Q: What does r2SCAN+rVV10 give for AlEt3 adsorbed on amorphous SiO2 with 4.1 OH per nm² (adsorbed without dissociation, 0.69/nm²) (remark: one small patch, and a learned potential made the glass; the surface is metastable, as it has a lower form; at best metastable, as a reacted form is lower in r2SCAN+rVV10)?
A: The E_def,surf is 0.23 eV, the deformation energy of the adsorbate is 0.28 eV, the interaction energy between the deformed adsorbate and the deformed surface is -1.75 eV and the nonlocal correlation contribution to the adsorption energy (dispersion) is -0.49 eV.

Q: What does r2SCAN+rVV10 give for amorphous HfO2 bearing 6.7 OH per nm², with adsorbed N2H4 (adsorbed without dissociation, 0.84/nm²) (remark: one small patch, and a learned potential made the glass)?
A: The E_def,surf is 0.25 eV, the deformation energy of the adsorbate is 0.01 eV, the interaction energy between the deformed adsorbate and the deformed surface is -1.70 eV, the nonlocal correlation contribution to the adsorption energy (dispersion) is -0.29 eV, the ΔE_ZPE on adsorption is 0.10 eV and the highest harmonic vibrational frequency of the adsorbate is 3518 cm-1.

Task: estimate the r2SCAN+rVV10 result for EtNH2 adsorbed on Si(100)-(2×1), with one H on each dimer atom (adsorbed without dissociation, 0.85/nm²).
Answer: E_def,surf 0.02 eV, deformation energy of the adsorbate 0.00 eV, interaction energy between the deformed adsorbate and the deformed surface -0.34 eV and nonlocal correlation contribution to the adsorption energy (dispersion) -0.20 eV